* RuCu2Al6 intermetallic in P-3m1, #164: LAK density of states N(E) averaged over approximately E_F ± 0.4 eV 0.366 states/eV per atom
* HfTiSi4 (hafnium titanium silicide) in F222, #22: DFT-PBEsol density of states N(E) averaged over approximately E_F ± 0.4 eV 0.338 states/eV per atom
* NaAgSc2Se4 (sodium silver scandium selenide) in P4/mmm, #123: DFT (LDA) density of states N(E) averaged over approximately E_F ± 0.4 eV 0.234 states/eV per atom
* Co3NiFe8 intermetallic in Pm-3m, #221, neutral Ni antisite on the Co site (NiCo), supercell of 24 atoms: RPBE density of states N(E) averaged over approximately E_F ± 0.4 eV 0.870 states/eV per atom, spin polarisation of the electronic states near the Fermi level -60.77 %, net magnetic moment of the simulation cell (spin only) 53.41 μB, maximum site-projected spin moment 2.738 μB
* VMoB4 (vanadium molybdenum boride) in Pmmm, #47, Ti substitutional on vanadium (Ti_V), on 1 of 4 sublattice sites: DFT-PBEsol density of states N(E) averaged over approximately E_F ± 0.4 eV 0.421 states/eV per atom
* W2GeSi3 in Fdd2, #43, As substitutional on Si (AsSi) (next to 3 Ge, 2 Si and 5 W), on 1 of 12 sublattice sites: revTPSS density of states N(E) averaged over approximately E_F ± 0.4 eV 0.186 states/eV per atom
* MgLaAuAl intermetallic in F-43m, #216: DFT-PBE density of states N(E) averaged over approximately E_F ± 0.4 eV 0.429 states/eV per atom
* Hf2ZrTiN4 (hafnium zirconium titanium nitride) in Pmmm, #47, C substitutional on N (CN) (next to 4 Hf and 2 Ti), doped with 25% carbon: AM05 density of states N(E) averaged over approximately E_F ± 0.4 eV 0.311 states/eV per atom
* La2TiMoN4 (lanthanum titanium molybdenum nitride) in P-6m2, #187, neutral C interstitial (C_i), supercell of 32 atoms: DFT-PBEsol density of states N(E) averaged over approximately E_F ± 0.4 eV 0.286 states/eV per atom
* WMoN2 (tungsten molybdenum nitride) in Pmm2, #25, S substitutional on N (SN) (next to 4 Mo and 2 W), doped with 25% sulfur: DFT-PBEsol density of states N(E) averaged over approximately E_F ± 0.4 eV 0.546 states/eV per atom
* ZrTa2Si6 in C222, neutral Zr vacancy, 36-atom cell: vdW-DF density of states N(E) averaged over approximately E_F ± 0.4 eV 0.293 states/eV per atom
* HfIr3 in Pm-3m, Cu substituting for Ir, 1 in 24: DFT-PBE density of states N(E) averaged over approximately E_F ± 0.4 eV 0.711 states/eV per atom